Crystal, Symmetry, Functional, Formation energy [eV per atom]
C21H21ClO3Sn, R3, r2SCAN+rVV10, -0.12